Simulation summary

RPBE on r²SCAN geometries gives Mn on C's site in W2C (P-31m) (the lowest of the inequivalent sites) (remark: not checked against measurements) a heat of solution of manganese (references: bulk Mn, diamond-phase carbon) of 3.53 eV.
PBEsol on r²SCAN geometries gives Au on Rh's site in RhSi (Pnma) (rich limits set by the pure elements or spontaneous vacancies, ignoring other compounds) (remark: not checked against measurements) an Au impurity formation energy in the Rh-rich limit, referenced to bulk Au of 1.71 eV and an Au impurity formation energy in the Si-rich limit, referenced to bulk Au of -0.06 eV.
rev-vdW-DF2 on r²SCAN+rVV10 geometries gives one Ne atom in a-Ga2O3 (deepest energy well in a single cell, centered 2.28 Å from the closest atom of the undisturbed matrix, with a closest contact of 2.46 Å between Ne and O) (remark: not checked against measurements; a learned potential made the glass; bonds of the glass change) an energy of solution from the gas phase (negative if energetically favourable) of 0.57 eV.
r²SCAN+rVV10 on rescaled r²SCAN geometries predicts that B bound to the C vacancy in tungsten monocarbide (P-6m2) (B coordination: 6 W + 2 C, vacancy E_f included, B ref.: B2H6 with H2 evolved, C ref.: pure element) (remark: not checked against measurements) has an E_sol (no ZPE) of 0.85 eV and an E_sol incl. r2SCAN ZPE of 0.54 eV.